DFT results

r2SCAN+rVV10 with HSE06 band edges run on hexagonal MoW3Se8 in P-6m2, hexagonal, V_{W}, site 1a at 0 0 0 (remark: further charges may be stable) finished: zero phonon line (electron capture at charge 0) = 0.89 eV, relaxation energy (electron capture at charge 0) = 0.08 eV, emission peak if radiative (electron capture at charge 0) = 0.81 eV, emission width at 300 K (electron capture at charge 0) = 0.15 eV
r2SCAN with HSE06 band edges run on rutile MgF2, V_{F} finished: zero phonon line (hole capture at charge 0) = 6.96 eV, relaxation energy (hole capture at charge 0) = 2.10 eV, mean phonon energy (hole capture at charge 0) = 52 meV, lower bound on the Huang Rhys factor (hole capture at charge 0) = 40.8, classical barrier to nonradiative capture (hole capture at charge 0) = 2.81 eV, emission peak if radiative (hole capture at charge 0) = 4.86 eV
HSE06 run on TiSn3O8 in No. 71, substitutional Dy on the Sn site, Wyck. 2b, frac. coords. 0 0.5 0.5 (remark: further charges may be stable) finished: zero phonon line (electron capture at charge 0) = 3.37 eV, relaxation energy (electron capture at charge 0) = 1.39 eV, mean phonon energy (electron capture at charge 0) = 52 meV, lower bound on the Huang Rhys factor (electron capture at charge 0) = 26.9, classical barrier to nonradiative capture (electron capture at charge 0) = 0.70 eV, emission peak if radiative (electron capture at charge 0) = 1.97 eV
r2SCAN with HSE06 band edges run on rhombohedral Ca3N2 in R-3c, rhombohedral, Co_{Ca} finished: zero phonon line (hole capture at charge 0) = 1.05 eV, relaxation energy (hole capture at charge 0) = 0.58 eV, mean phonon energy (hole capture at charge 0) = 26 meV, lower bound on the Huang Rhys factor (hole capture at charge 0) = 22.2, classical barrier to nonradiative capture (hole capture at charge 0) = 0.10 eV, emission peak if radiative (hole capture at charge 0) = 0.47 eV
r2SCAN+rVV10 with HSE06 band edges run on orthorhombic SiS2, Cr_{Si} finished: zero phonon line (electron capture at charge 0) = 1.98 eV, relaxation energy (electron capture at charge 0) = 0.27 eV, mean phonon energy (electron capture at charge 0) = 50 meV, lower bound on the Huang Rhys factor (electron capture at charge 0) = 5.3, classical barrier to nonradiative capture (electron capture at charge 0) = 2.79 eV, emission peak if radiative (electron capture at charge 0) = 1.72 eV
HSE06 run on luzonite AlGa3As4 in P-43m, cubic, As_{Al} finished: zero phonon line (electron capture at charge +2) = 0.98 eV, relaxation energy (electron capture at charge +2) = 0.17 eV, mean phonon energy (electron capture at charge +2) = 26 meV, lower bound on the Huang Rhys factor (electron capture at charge +2) = 6.4, classical barrier to nonradiative capture (electron capture at charge +2) = 0.98 eV, emission peak if radiative (electron capture at charge +2) = 0.81 eV
r2SCAN with HSE06 band edges run on monoclinic LaCN2Cl in P2_1/m, monoclinic, S_{Cl} finished: zero phonon line (electron capture at charge 0) = 3.62 eV, relaxation energy (electron capture at charge 0) = 0.90 eV, mean phonon energy (electron capture at charge 0) = 37 meV, lower bound on the Huang Rhys factor (electron capture at charge 0) = 24.4, classical barrier to nonradiative capture (electron capture at charge 0) = 2.04 eV, emission peak if radiative (electron capture at charge 0) = 2.71 eV
r2SCAN with HSE06 band edges run on hexagonal CrSi2, V_{Cr} finished: zero phonon line (hole capture at charge -3) = 0.84 eV, relaxation energy (hole capture at charge -3) = 0.06 eV, emission peak if radiative (hole capture at charge -3) = 0.78 eV, emission width at 300 K (hole capture at charge -3) = 0.13 eV